Simulation summary

A (110) slab of Co2ZnSi in No. 123 (film 3.8 angstroms in thickness) was studied in r2SCAN+rVV10, where its surface energy per unit area equals 2.5 J/m2.
The (101) surface of CaRuB in P4/nmm (10.6 Å film) was studied in r2SCAN+SOC, where its density of states within about 0.2 eV of the Fermi energy equals 0.474 states/eV per atom.
In2GaP2As in Cm was studied in HSE, where its calculated width of the largest electronic gap close to EF equals 1.208 eV and its calculated E_gap (HOMO-LUMO) equals 1.208 eV.
Within r2SCAN+D3(BJ)+SOC, a (11-20) slab of HfTi3Bi2P2 in No. 156 (film 3.7 angstroms in thickness) is found to have a WF of 4.6 eV.
Within GGA-PBEsol, a (11-20) slab of UCu2As2 in No. 164 (film 4.0 angstroms in thickness) is found to have a surface energy per unit area of 1.1 J/m2.
Within TM, an In_Al center in cubic TiAl3 (site fraction 1/24) (remark: doubtful: it includes the strain energy of another functional's geometry) is found to have a substitutional energy of 0.7 eV.
Within LDA, a (100) slab of InGaNSb in No. 31 (film 9.6 angstroms in thickness) is found to have a calculated bandgap of 0.3 eV.
Within HISS, CsMnBr3 in No. 194 (remark: not the ground state) is found to have a magnetic moment per atom of 1.0 μ_B/atom.
Within PET-MAD-S 1.6 (machine-learned potential), a (010) slab of ZrTiTe3 in No. 11 (film 9.5 angstroms in thickness) is found to have a surface energy per unit area of 0.6 J/m2.
A Na_K center in KInP in No. 12 (site fraction 1/12) was studied in DD-r2SCANH, where its calculated width of the largest electronic gap close to EF equals 1.461 eV and its calculated E_gap (HOMO-LUMO) equals 1.461 eV.
Ni3CuAl2 in No. 65 was studied in GGA-PBEsol (remark: without LO-TO splitting), where its highest Γ-point phonon frequency equals 367 cm-1.
S substituting for Se (site 2 of 2) in Sc4BiAsSe2 in P2/m (1 in 8) was studied in MS-B86bl, where its density of states within about 0.4 eV of the Fermi energy equals 0.414 states/eV per atom.